DFT results

r2SCAN meta-GGA predicts that Si diffusion along the Σ7 (21-30)[0001] symmetric tilt grain boundary in hcp Ru (remark: this method missed its lab check) has an energy of substitutional Si above the most favourable Si configuration there of 0.00 eV, a relative energy of the substitutional Si–vacancy pair on Ru sites, referenced to the most stable Si state there of 0.69 eV and an energy of interstitial or interstitialcy Si above the most favourable Si configuration there of 0.90 eV.